Calculated properties

| formula | functional | remark | result |
|---|---|---|---|
| single Co adatom on the Al_0.75Mn_0.25 top layer of Al(111) | transition-state theory on RPBE | not checked against measurements; a lower route may have been missed; a lower site may have been missed; the adatom is metastable, as it's lower once it enters or rearranges the surface; the adatom is partly embedded, or the surface buckles under it; functionals disagree on its spin; the added element's arrangement is assumed; the prefactor is assumed, and may be tenfold off | per-path rate constant for hopping in the lowest-barrier direction at 25 °C 9.5e-07 s⁻¹; per-path rate constant for hopping in the lowest-barrier direction at 100 °C 0.0072 s⁻¹; per-path rate constant for hopping in the lowest-barrier direction at 250 °C 210 s⁻¹; per-path rate constant for hopping in the lowest-barrier direction at 400 °C 65000 s⁻¹ |
| a single Mg adatom on W(100) | transition-state theory on RPBE with r²SCAN+rVV10's prefactor | the same calculation in r2SCAN+rVV10 missed its lab check on barriers | per-path rate constant for hopping in the lowest-barrier direction at 25 °C 38000 s⁻¹; per-path rate constant for hopping in the lowest-barrier direction at 100 °C 1.6e+06 s⁻¹; per-path rate constant for hopping in the lowest-barrier direction at 250 °C 1.2e+08 s⁻¹; per-path rate constant for hopping in the lowest-barrier direction at 400 °C 1.3e+09 s⁻¹ |
| one adsorbed B atom on an Au(111) substrate | transition-state theory on RPBE with r²SCAN+rVV10's prefactor | the same calculation in r2SCAN+rVV10 missed its lab check on barriers | per-path rate constant for hopping in the lowest-barrier direction at 25 °C 6.5e+11 s⁻¹ |
| one adsorbed Mg atom on an Ir(100) substrate | transition-state theory on PBEsol with r²SCAN+rVV10's prefactor | the same calculation in r2SCAN+rVV10 missed its lab check on barriers | per-path rate constant for hopping in the lowest-barrier direction at 25 °C 120 s⁻¹; per-path rate constant for hopping in the lowest-barrier direction at 100 °C 16000 s⁻¹; per-path rate constant for hopping in the lowest-barrier direction at 250 °C 4.4e+06 s⁻¹; per-path rate constant for hopping in the lowest-barrier direction at 400 °C 1e+08 s⁻¹ |
| one adsorbed Ag atom on an Hf(0001) substrate | transition-state theory on PBEsol | the same calculation in r2SCAN+rVV10 missed its lab check on barriers | per-path rate constant for hopping in the lowest-barrier direction at 25 °C 1.9e+10 s⁻¹; per-path rate constant for hopping in the lowest-barrier direction at 100 °C 4.5e+10 s⁻¹ |
| single Ti adatom on 1L h-BN | transition-state theory on HSE06//r²SCAN+rVV10 with r²SCAN+rVV10's prefactor | the same calculation in r2SCAN+rVV10 missed its lab check on barriers | per-path rate constant for hopping in the lowest-barrier direction at 25 °C 9.8e+09 s⁻¹; per-path rate constant for hopping in the lowest-barrier direction at 100 °C 3.4e+10 s⁻¹; per-path rate constant for hopping in the lowest-barrier direction at 250 °C 1.5e+11 s⁻¹ |
| isolated Ge atom on a single MoTe2 layer | transition-state theory on HSE06//r²SCAN+rVV10 with r²SCAN+rVV10's prefactor | the same calculation in r2SCAN+rVV10 missed its lab check on barriers; functionals disagree on its spin; only a scale, as the barrier is under 3 kT | per-path rate constant for hopping in the lowest-barrier direction at 250 °C 2.9e+10 s⁻¹; per-path rate constant for hopping in the lowest-barrier direction at 400 °C 4.9e+10 s⁻¹ |
| one adsorbed In atom on an Cu(110) substrate | transition-state theory on r²SCAN+rVV10 | this method missed its lab check on barriers | per-path rate constant for hopping in the lowest-barrier direction at 25 °C 3.9e+08 s⁻¹; per-path rate constant for hopping in the lowest-barrier direction at 100 °C 2.1e+09 s⁻¹; per-path rate constant for hopping in the lowest-barrier direction at 250 °C 1.4e+10 s⁻¹; per-path rate constant for hopping in the lowest-barrier direction at 400 °C 3.9e+10 s⁻¹ |
| one adsorbed S atom on an Nb(110) substrate | transition-state theory on r²SCAN+rVV10 | this method missed its lab check on barriers | per-path rate constant for hopping in the lowest-barrier direction at 25 °C 94 s⁻¹; per-path rate constant for hopping in the lowest-barrier direction at 100 °C 12000 s⁻¹; per-path rate constant for hopping in the lowest-barrier direction at 250 °C 3.1e+06 s⁻¹; per-path rate constant for hopping in the lowest-barrier direction at 400 °C 6.7e+07 s⁻¹ |
| one Ir adatom on the Pt(111) surface biaxially compressed by 1.5% | transition-state theory on PBEsol with r²SCAN+rVV10's prefactor | not checked against measurements | per-path rate constant for hopping in the lowest-barrier direction at 25 °C 3.5e+07 s⁻¹; per-path rate constant for hopping in the lowest-barrier direction at 100 °C 3.2e+08 s⁻¹; per-path rate constant for hopping in the lowest-barrier direction at 250 °C 4e+09 s⁻¹; per-path rate constant for hopping in the lowest-barrier direction at 400 °C 1.6e+10 s⁻¹ |
| one adsorbed C atom on an Rh(110) substrate | transition-state theory on r²SCAN+rVV10 with PBEsol's prefactor | this method missed its lab check on barriers; the slab's magnetism may be an artefact | per-path rate constant for hopping in the lowest-barrier direction at 25 °C 0.28 s⁻¹; per-path rate constant for hopping in the lowest-barrier direction at 100 °C 160 s⁻¹; per-path rate constant for hopping in the lowest-barrier direction at 250 °C 230000 s⁻¹; per-path rate constant for hopping in the lowest-barrier direction at 400 °C 1.3e+07 s⁻¹ |